## NiMgSi<sub>2</sub> (space group Cmcm)
DFT (r2SCAN) results
field gradient Vzz (Mg): -1.77 ×10²¹ V/m²
field gradient's asymmetry (Mg): 0.98
quadrupole coupling size (Mg): 8.50 MHz
highest NQR line (Mg): 2.25 MHz
field gradient Vzz (Ni): -0.37 ×10²¹ V/m²
field gradient's asymmetry (Ni): 0.52

## Pt<sub>2</sub>Pd<sub>7</sub>Ca<sub>2</sub>Sr (space group R-3m)
DFT (r2SCAN) results
energy of formation: -0.58 eV/atom

## KCa2NpO6 (space group R3)
r2SCAN shifted to the HSE06 gap + SOC results
refractive index at long wavelengths: 1.91
electronic permittivity: 3.66
refractive index at 589 nm: 1.97
birefringence at long wavelengths: 0.023
birefringence at 589 nm: 0.027
Abbe number: 18

## C<sub>4</sub>H<sub>6</sub>Cl<sub>2</sub>CuN<sub>2</sub>O<sub>2</sub> (space group Pc)
r2SCAN+rVV10 results
nearest neighbours (O–H): 0.97 Å
nearest neighbours (N–H): 1.03 Å
nearest neighbours (C–H): 1.08 Å
nearest neighbours (C–O): 1.24 Å
nearest neighbours (C–N): 1.33 Å
nearest neighbours (Cu–O): 1.98 Å

## ZrCoCsSe<sub>3</sub> (space group P2<sub>1</sub>/m)
r2SCAN+rVV10 results
distance to the next valence band of its spin: 0.25 eV

## LuNaCs<sub>2</sub>F<sub>6</sub> (space group Fm-3m)
DFT (r2SCAN) results
field gradient Vzz (Cs): 0.00 ×10²¹ V/m²
field gradient Vzz (Na): 0.00 ×10²¹ V/m²
field gradient Vzz (Lu): 0.00 ×10²¹ V/m²
field gradient Vzz (F): 1.92 ×10²¹ V/m²
field gradient's asymmetry (F): 0.00

## ZnMg<sub>3</sub>O<sub>4</sub> (space group P4/mmm)
DFT (r2SCAN) results
mean Bader basin volume (Mg): 4.5 Å³
mean Bader basin volume (Zn): 8.4 Å³
mean Bader basin volume (O): 13.4 Å³

## C14H6AgN7O3 (space group Cm)
r2SCAN+rVV10 results
energy above hull: 475 meV/atom
cohesive energy: 5.26 eV/atom
density: 1.96 g/cm³

## TaSrCsSe<sub>4</sub> (space group P2<sub>1</sub>/m)
r2SCAN+rVV10 results
volume: 34.0 Å³/atom

## CsTmZnSe3 (space group Cmcm)
r2SCAN+rVV10 results
mean Bader charge (Cs): 0.81 e
mean Bader charge (Tm): 1.91 e
mean Bader charge (Zn): 0.73 e
mean Bader charge (Se): -1.15 e

## NaSn(HPO4)F (space group Pnma)
r2SCAN+rVV10 results
electron mass (along b): 0.73 m_e
electron mass (along a): 0.92 m_e
electron mass (along c): 4.2 m_e

## In<sub>4</sub>CuSbS<sub>8</sub> (space group R3m), 121Sb Mössbauer resonance
DFT (r2SCAN) results
isomer shift against InSb (Sb): -9.14 mm/s
quadrupole coupling (Sb): 1.38 mm/s
field gradient Vzz (Sb): -3.15 ×10²¹ V/m²
field gradient's asymmetry (Sb): 0.00